First-principles data

We ran MACE-MPA-0+D3(BJ) (machine-learned potential) on a sheet of Mg2Al2Se3Te2 in P-3m1 (2 layers) and found that its cleaving energy is 0.25 J m⁻². We ran rVV10 on a two-dimensional (2D) nanosheet of MnGeS4 in C2/m (2-layer) and found that its cleaving energy is 0.46 J m⁻². We ran LDA on a two-dimensional (2D) nanosheet of ordered Ge0.4Si0.6C in Imm2 (1L) (remark: doubtful) and found that its cleaving energy is 0.27 J m⁻². We ran r2SCAN+rVV10 on a two-dimensional (2D) nanosheet of ordered Sn0.625Ge0.375O in Pmm2 (1L) and found that its cleaving energy is 0.55 J m⁻².